First-principles data

## Bi (space group P63/mmc), (10-10) surface, 9.3 Å film
PBEsol+D3(BJ) results
electron work function: 3.81 eV
expt.: Bi (R-3m): work function = 4.17 eV (mean of literature values, contact potential)

## ScAg8(110) surface (space group I4/mmm), 18.3 Å thin film
HSE06 results
electron work function: 4.07 eV

## Mg4CuZn(100) surface (space group I422), 6.5 Å thin film
PBEsol results
electron work function: 3.44 eV

## PdAu12In6(0001) surface (space group R-3), 8.0 Å thin film
r²SCAN results
electron work function: 4.54 eV

## Hf2TiC2(100) surface (space group C2/m), 9.5 Å thin film
r2SCAN+SOC results
electron work function: 3.00 eV

## Se(111) surface (space group Pm-3m), 16.1 Å thin film
r²SCAN results
electron work function: 5.22 eV
expt.: Se (grey, P3121): work function = 5.9 eV

## IrIn(010) surface (space group C2/m), 8.9 Å thin film
PBEsol results
electron work function: 4.70 eV

## Hf2In5(100) surface (space group P4/mbm), 10.2 Å thin film
r²SCAN results
electron work function: 3.83 eV